Q: What does r2SCAN ΔSCF on r2SCAN+rVV10 geometries give for an O atom (bonded to O, and to N of the surface) of intact adsorbed O3 on aminated m-HfO2(001) with 3.8 bridging NH2/nm² and 3.8 bridging OH/nm² (θ = 0.95 nm⁻²) (remark: its lab check passed, but had no case like this; the surface is metastable, as it has a lower form; at best metastable, as a reacted form is lower; a bond of the surface opens; less sure, as electrons probably drifted into a level that the hole pulls down)?
A: The O 1s BE (vs. E_vac of the adsorbate-free surface, one-point calibration to experiment) is 538.50 eV, the O 1s binding energy shift relative to the substrate peak is 3.79 eV and the ΔBE_final(O 1s) vs. substrate peak is 0.70 eV.

Task: estimate the PBEsol ΔSCF on r2SCAN+rVV10 geometries result for an O atom (in a molecule with no bond to the surface; bonded to H and Si; accepting an H bond from O, donating an H bond to O) of intact adsorbed SiMe3(OH) on amorphous SiO2 surface at a coverage of 4.1 OH per nm² (θ = 0.69 nm⁻²) (remark: its lab check passed, but had no case like this; one small patch, and a learned potential made the glass; the surface is metastable, as it has a lower form).
Answer: O 1s BE (vs. E_vac of the adsorbate-free surface, one-point calibration to experiment) 537.76 eV and O 1s binding energy shift relative to the substrate peak -0.40 eV

Task: estimate the r2SCAN ΔSCF on r2SCAN+rVV10 geometries result for a surface O atom (bonded to 3 Zn, and to Zn of the adsorbate; level with the adsorbate-free surface's top heavy atom) beside the adsorbed product of the step O-ZnEt* + N2O → O-Zn(OEt)* + N2 (earlier: ZnEt2 binds at O-H and loses Et as C2H6) on (0001)-oriented wurtzite-phase ZnO, surface-hydroxylated to 5.6 bridging OH groups/nm² (θ = 0.92 nm⁻²) (remark: its lab check passed, but had no case like this; the slab has an unscreened polarization field; the slab's own field lowers the top's lines by roughly 0.2 eV against the substrate's; the product may have lower forms).
Answer: O 1s BE (vs. E_vac of the adsorbate-free surface, one-point calibration to experiment) 532.72 eV, O 1s binding energy shift relative to the substrate peak -0.56 eV and initial-state contribution to the substrate-referenced oxygen 1s binding-energy shift -0.46 eV

Q: What does r2SCAN ΔSCF on r2SCAN+rVV10 geometries give for a surface O atom (bonded to 2 Al, and to Al of the adsorbate; level with the adsorbate-free surface's top heavy atom) beside the adsorbed product of the step O-AlMeCl* + O3 → O-AlCl(CH2-OOOH)* (earlier: AlMe2Cl monomer binds at O-H and loses Me as CH4) on hydroxylated α-Al2O3(0001) surface with 15.3 bridging OH groups per nm² (θ = 0.73 nm⁻²) (remark: its lab check passed, but had no case like this; the product may have lower forms)?
A: The O 1s BE (vs. E_vac of the adsorbate-free surface, one-point calibration to experiment) is 534.00 eV, the O 1s binding energy shift relative to the substrate peak is -0.24 eV, the initial-state contribution to the substrate-referenced oxygen 1s binding-energy shift is -0.61 eV and the ΔBE_final(O 1s) vs. substrate peak is 0.37 eV.